Computed values

MACE-MPA-0 (machine-learned potential) run on Sc2GeO5 [I41/amd] finished: elastic tensor component C44 = 68.75 GPa, maximum zone-centre vibrational frequency of the computational cell = 818.4 cm^-1, VRH Poisson's ratio = 0.292, vL (polycrystal) = 8.069 km/s, transverse sound velocity vt of the polycrystalline aggregate = 4.376 km/s, Debye temperature from elastic constants = 610.1 K
HSE06 hybrid DFT run on GeSbTe3, sheet finished: electronic DOS in a window of about ±0.4 eV centered on the Fermi energy = 0.423 states/eV per atom
r2SCAN+SOC run on AuV4SiC2 [P-6m2], (11-20) surface plane, d_slab = 4.4 Å finished: electronic DOS in a window of about ±0.2 eV centered on the Fermi energy = 0.567 states/eV per atom
DFT (PBEsol) run on intermetallic La6Ag2Zn [P-3m1] (remark: without LO-TO splitting) finished: top zone-centre optical mode = 119 cm^-1